First-principles data

Task: estimate the DFT (r2SCAN) result for AlBAs₂ in Cm, monoclinic (+1.5% biaxial strain parallel to (001)).
Answer: computed bandgap 0.0 eV

Task: estimate the DFT (PBEsol) result for HfMn₆Sn₆ in P6/mmm, hexagonal (+1.5% uniaxial deformation along [0001], cell otherwise fixed).
Answer: total magnetic moment per atom 1.0 Bohr magnetons per atom

Task: estimate the SCAN result for YCu in Pm-3m.
Answer: N(E) within ~0.2 eV of EF 0.541 states/eV per atom and mean Fermi speed 6.397 10⁵ m/s

Q: What does DFT (r2SCAN) give for Sc₂In₂AlN₅ in C2/m, monoclinic (-0.75% axial strain in the [010] direction)?
A: The cell volume per atom is 11 Å³/atom.

Q: What does DFT (PBE) give for TaW₂ in Fmmm, orthorhombic (-0.75% biaxial strain parallel to (001)) (remark: without LO-TO splitting)?
A: The highest optical phonon frequency at Γ is 188 1/cm.

Q: What does DFT (r2SCAN) give for nickeline (NiAs) in P6₃/mmc, hexagonal?
A: The N(E) within ~0.2 eV of EF is 0.481 states/eV per atom and the mean Fermi speed is 5.959 10⁵ m/s.

Q: What does DFT (PBE) give for Hf6Co7Zn16 in Fm-3m?
A: The formation energy per atom is -0.2 eV atom⁻¹.

Task: estimate the DFT (PBEsol) result for PbSiO₃ in Pm-3m, cubic (lattice fixed to that of PbGeO₃).
Answer: computed lowest direct bandgap 2.617 eV

Q: What does DFT (LDA) give for rutile HfO₂ in P4₂/mnm, tetragonal?
A: The C44 is 108.3 GPa and the Poisson's ratio (Voigt–Reuss–Hill average) is 0.305.
Measurements on HfO2 (phase not stated) find a Poisson's ratio of 0.25 (bulk value).

Task: estimate the DFT (r2SCAN) result for YLaSiGeO₇ in P1, triclinic (+3.6% biaxial (010) strain at constant perpendicular cell length).
Answer: me* 0.51 m_0

Q: What does DFT (PBE) give for InScO₃ in P6₃/mmc, hexagonal?
A: The lowest optical phonon frequency at Γ (imaginary shown as negative) is 68.32 1/cm.

Task: estimate the DFT (r2SCAN) result for Pd₄Au₃Ag₂Sn₃ in P-3m1, trigonal (-1.2% biaxial strain parallel to (11-20)).
Answer: N(E) within ~0.4 eV of EF 0.371 states/eV per atom, E_strain 2.307 meV/atom and average in-plane normal stress (+ tensile, − compressive) -1.806 GPa

Task: estimate the CHGNet 0.3.0 (machine-learned potential) result for dhcp Al (+1% biaxial strain parallel to (0001)).
Answer: lowest optical phonon frequency at Γ (imaginary shown as negative) 37.82 1/cm

Q: What does DFT (PBEsol) give for Co2InSb in P21?
A: The spin polarization near EF is -49.42 % and the largest single-site spin moment (m_max) is 0.798 μ_B.

Task: estimate the PET-OMAD-S (machine-learned potential) result for LiW₂O₆ in Fm-3m, cubic (remark: without LO-TO splitting).
Answer: highest optical phonon frequency at Γ 994 1/cm

Task: estimate the rVV10 result for TlF in Fm-3m, cubic.
Answer: hole eff. mass (directional harmonic avg.) 0.474 m_0